Calculated properties

gallium nitride (GaN), Mg incorporated on the Ga sublattice neighboring Be incorporated on the Ga sublattice, charge -1, spin 1/2, about C1 symmetry, nucleus: Ga with 4 N at 1.93 to 1.97 Å, 1.97 Å from the atom with the most spin / HSE06 / ⁶⁹Ga quadrupole coupling constant: 8.59 MHz / EFG asymmetry parameter η: 0.64 / Voronoi spin population of the atom: -0.006 electrons / spin-up minus spin-down s occupation in the atom's PAW sphere: -0.005 electrons / atomic p spin population ρp (PAW sphere): -0.011 electrons / d-projected spin magnetization within the atom's PAW sphere: 0.009 electrons
beta-gallium oxide, S incorporated on the O sublattice neighboring N incorporated on the O sublattice, charge 0, spin 1/2, on the O site with 3 Ga at a mean 1.91 Å and the O site with 3 Ga at a mean 1.87 Å, about C1 symmetry, nucleus: Ga with 2 O at 1.82 to 1.84 Å, 1 N at 1.86 Å and 1 S at 2.19 Å, 1.86 Å from the atom with the most spin / HSE06 (remark: this charge is never the stable one) / ⁶⁹Ga quadrupole coupling constant: -21.6 MHz / EFG asymmetry parameter η: 0.65 / Voronoi spin population of the atom: -0.003 electrons / spin-up minus spin-down s occupation in the atom's PAW sphere: -0.007 electrons / atomic p spin population ρp (PAW sphere): -0.012 electrons / d-projected spin magnetization within the atom's PAW sphere: 0.011 electrons